| Crystal | Space group | Functional | Result |
|---|---|---|---|
| BaIrF₆ (barium hexafluoroiridate(IV)) | R-3 | r2SCAN | Ir–F nearest-neighbor distance 1.94 Å; Ba–F nearest-neighbor distance 2.66 Å |
| BaCu2ZrSe4 | I222 | r²SCAN+rVV10 | Cu–Se nearest-neighbor distance 2.30 Å; Zr–Se nearest-neighbor distance 2.55 Å; Ba–Se nearest-neighbor distance 3.37 Å |
| KLiNpSe₃ | P2₁/m | r²SCAN+rVV10 | Li–Se nearest-neighbor distance 2.53 Å; Np–Se nearest-neighbor distance 2.74 Å; K–Se nearest-neighbor distance 3.38 Å |
| HfZr₂In | P4/mmm | r2SCAN | Hf–Zr nearest-neighbor distance 3.14 Å; Zr–In nearest-neighbor distance 3.14 Å |
| VCo₂Ni₂ | C2/m | r2SCAN | shortest Co–Co bond length 2.39 Å; Co–Ni nearest-neighbor distance 2.45 Å; V–Co nearest-neighbor distance 2.48 Å |
| MgFeTi(PO₄)₃ | R3c | r²SCAN+U | P–O nearest-neighbor distance 1.51 Å; Ti–O nearest-neighbor distance 1.87 Å; Fe–O nearest-neighbor distance 1.91 Å; Mg–O nearest-neighbor distance 2.12 Å |
| MnAuSb | F-43m | r2SCAN | Au–Sb nearest-neighbor distance 2.78 Å; Mn–Au nearest-neighbor distance 2.78 Å |
| C₁₇H₁₁Cl₂CuHgN₅ | P-1 | r²SCAN+rVV10 | C–H nearest-neighbor distance 1.08 Å; C–N nearest-neighbor distance 1.16 Å; Cu–N nearest-neighbor distance 1.93 Å; Hg–C nearest-neighbor distance 2.04 Å; Cu–Cl nearest-neighbor distance 2.27 Å |
| Zr₂CoIr₂CuAl₂ | P-4m2 | r2SCAN | Co–Al nearest-neighbor distance 2.70 Å; Ir–Al nearest-neighbor distance 2.70 Å; Zr–Co nearest-neighbor distance 2.71 Å; Zr–Ir nearest-neighbor distance 2.71 Å; Zr–Cu nearest-neighbor distance 2.72 Å |
| CaMgIrGe₂ | I-4m2 | r2SCAN | shortest Ge–Ge bond length 2.53 Å; Ir–Ge nearest-neighbor distance 2.56 Å; Mg–Ge nearest-neighbor distance 2.56 Å; Ca–Ge nearest-neighbor distance 3.17 Å |
| NiPd | Pmma | r2SCAN | Ni–Pd nearest-neighbor distance 2.57 Å |
| La₃Ir₄Si₄ | Immm | r2SCAN | shortest Si–Si bond length 2.41 Å; Ir–Si nearest-neighbor distance 2.43 Å; La–Ir nearest-neighbor distance 3.14 Å; La–Si nearest-neighbor distance 3.16 Å |
| MnSb₃(PO₄)₄ | Pm | r²SCAN+U | P–O nearest-neighbor distance 1.51 Å; Mn–O nearest-neighbor distance 1.91 Å; Sb–O nearest-neighbor distance 1.96 Å |
| BaYbMgAs₂ | Cmc2₁ | r²SCAN+rVV10 | Mg–As nearest-neighbor distance 2.61 Å; Yb–As nearest-neighbor distance 2.91 Å; Ba–As nearest-neighbor distance 3.33 Å |
| K₆MgS₄ | P6₃mc | r²SCAN+rVV10 | Mg–S nearest-neighbor distance 2.48 Å; K–S nearest-neighbor distance 3.11 Å |
| Sc₄Zn₃In | R-3m | r2SCAN | Sc–Zn nearest-neighbor distance 2.82 Å; Sc–In nearest-neighbor distance 2.98 Å |
| CaMg2BiN | P4/mmm | r2SCAN | Mg–N nearest-neighbor distance 2.22 Å; Ca–N nearest-neighbor distance 2.43 Å; Ca–Bi nearest-neighbor distance 3.14 Å |
| PdC₁₀N₂H₈I₂Cl₂ | P-1 | r²SCAN+rVV10 | H–C nearest-neighbor distance 1.08 Å; N–C nearest-neighbor distance 1.34 Å; shortest C–C bond length 1.38 Å; N–Pd nearest-neighbor distance 2.01 Å; C–I nearest-neighbor distance 2.09 Å; Pd–Cl nearest-neighbor distance 2.33 Å |
| Cs₂NpSnTe₄ | P2/m | r²SCAN+rVV10 | Np–Te nearest-neighbor distance 3.04 Å; Sn–Te nearest-neighbor distance 3.17 Å; Cs–Te nearest-neighbor distance 3.75 Å |
| braunite (Mn₇SiO₁₂) | - | r²SCAN+U | Si–O nearest-neighbor distance 1.62 Å; Mn–O nearest-neighbor distance 1.87 Å |
| Ti₄AgGaC₂ | P6₃/mmc | r2SCAN | Ti–C nearest-neighbor distance 2.10 Å; Ti–Ga nearest-neighbor distance 2.82 Å; Ti–Ag nearest-neighbor distance 2.95 Å |
| Tl₃AgTe₂ | P2₁/c | r²SCAN+rVV10 | Ag–Te nearest-neighbor distance 2.83 Å; Tl–Te nearest-neighbor distance 3.26 Å; Tl–Ag nearest-neighbor distance 3.27 Å |
| ScCrCl₆ | C2 | r²SCAN+U+rVV10 | Cr–Cl nearest-neighbor distance 2.36 Å; Sc–Cl nearest-neighbor distance 2.48 Å |
| V₄AlSnC₂ | P-6m2 | r2SCAN | V–C nearest-neighbor distance 2.03 Å; V–Al nearest-neighbor distance 2.74 Å; V–Sn nearest-neighbor distance 2.83 Å |